Calculated properties

A surface O atom (bonded to 2 Al; 2.8 Å below the adsorbate-free surface's top heavy atom) beside reacted acetylacetone (enol) (split into C5H7O2 (on Al) and H (on O)) on bare amorphous Al₂O₃ substrate (surface coverage 0.90 nm⁻²) was studied in r²SCAN+rVV10 (remark: one small patch, and a learned potential made the glass; other products may be lower), where its shortest O–Al bond equals 1.72 Å and its O-Al bond length (max) equals 1.73 Å.